Calculated properties

At the r²SCAN level, a neutral Pt vacancy (site 3 of 3) in SrPt3 (R-3m) (36-atom cell) shows a mean radial displacement of the defect's first coordination shell (positive outward) of -0.013 Å and a largest host-atom relaxation distance of 0.160 Å.

At the r²SCAN level, a neutral Pb-site vacancy (VPb) in CaPtPb2O6 (Cmmm) (30-atom supercell) shows a mean radial displacement of the defect's first coordination shell (positive outward) of 0.273 Å and a largest host-atom relaxation distance of 0.383 Å.

According to r²SCAN, a neutral Pt vacancy (site 1 of 5) in Mg3Pt12Ag (P4/mmm) (32-atom cell) has a mean radial displacement of the defect's first coordination shell (positive outward) of -0.022 Å and a largest host-atom relaxation distance of 0.034 Å.

According to r²SCAN, a neutral Mg vacancy (next to 1 S and 3 Te) in Mg2Cd3S4Te (R3m) (40-atom cell) has a mean radial displacement of the defect's first coordination shell (positive outward) of -0.206 Å and a largest host-atom relaxation distance of 0.231 Å.

According to r²SCAN, a neutral Zn-site vacancy (VZn) in MnNi2Zn (Fm-3m) (32-atom supercell) has a mean radial displacement of the defect's first coordination shell (positive outward) of -0.066 Å and a largest host-atom relaxation distance of 0.066 Å.

According to r²SCAN, neutral antisite Sc on the Se sublattice (ScSe) in ScSeS (C2/m) (36-atom supercell) has a mean radial displacement of the defect's first coordination shell (positive outward) of -0.345 Å and a largest host-atom relaxation distance of 0.421 Å.

According to r²SCAN, neutral antisite Nb on the As sublattice (NbAs) (site 6 of 6) in NbMo3As6 (Cm) (30-atom supercell) has a mean radial displacement of the defect's first coordination shell (positive outward) of 0.080 Å and a largest host-atom relaxation distance of 0.342 Å.

According to r²SCAN, a neutral Te-site vacancy (VTe) (site 2 of 5) in ordered Mg0.4Cd0.6Te (Cm) (30-atom supercell) has a mean radial displacement of the defect's first coordination shell (positive outward) of -0.302 Å and a largest host-atom relaxation distance of 1.233 Å.

At the r²SCAN level, a neutral O vacancy (site 1 of 4) in Ba3TaSn2O9 (P2/m) (30-atom cell) shows a mean radial displacement of the defect's first coordination shell (positive outward) of -0.067 Å and a largest host-atom relaxation distance of 0.231 Å.

According to r²SCAN, neutral antisite Ti on the Al sublattice (TiAl) (site 1 of 3) in Ti2Cu3Al3 (Pmmm) (32-atom supercell) has a mean radial displacement of the defect's first coordination shell (positive outward) of 0.019 Å and a largest host-atom relaxation distance of 0.046 Å.

According to r²SCAN, a neutral B-site vacancy (VB) in LiSr4B3N6 (Im-3m) (28-atom supercell) has a mean radial displacement of the defect's first coordination shell (positive outward) of -0.820 Å and a largest host-atom relaxation distance of 0.938 Å.

According to r²SCAN, a neutral Pt-on-Rh antisite in La3Rh2PtSn3 (P31m) (27-atom cell) has a mean radial displacement of the defect's first coordination shell (positive outward) of 0.025 Å and a largest host-atom relaxation distance of 0.030 Å.

According to r²SCAN, a neutral Ga-site vacancy (VGa) in Ti2GaC (R-3m) (64-atom supercell) has a mean radial displacement of the defect's first coordination shell (positive outward) of 0.007 Å and a largest host-atom relaxation distance of 0.070 Å.

According to r²SCAN, a neutral P-site vacancy (VP) in Na2AgPO4 (I-42m) (32-atom supercell) (remark: doubtful: the result may have an error that comes from the set-up or the analysis) has a mean radial displacement of the defect's first coordination shell (positive outward) of -0.389 Å.

According to r2SCAN+rVV10, neutral antisite Mo on the Se sublattice (MoSe) (site 1 of 2) in Mo2SSe2Te (P-6m2) (36-atom supercell) has a mean radial displacement of the defect's first coordination shell (positive outward) of -0.163 Å and a largest host-atom relaxation distance of 0.176 Å.

According to r²SCAN, neutral antisite Pt on the In sublattice (PtIn) in Pt3In (P6_3/mmc) (24-atom supercell) has a mean radial displacement of the defect's first coordination shell (positive outward) of -0.028 Å and a largest host-atom relaxation distance of 0.054 Å.